Calculated properties

Formula  System  Method  Remark  Log10 of the equilibrium fractional coverage by the intact molecule, ignoring reactions (250 °C)
amorphous SiO2 with 4.1×10¹⁴ OH/cm²  dichlorobis(cyclopentadienyl)hafnium adsorbed on a full inhibitor layer of (dimethylamino)trimethylsilane (bound by SiMe3(NMe2) + H* → SiC3H9* + C2H7N; 2.8 per nm²), 1.45 nm² cell, gas at 10 Pa  transition-state theory on HSE06-D3(BJ)//r²SCAN+rVV10  not checked against measurements; one patch of a glass that a learned potential made; the slab has a lower form; with estimated vibrations  -7.6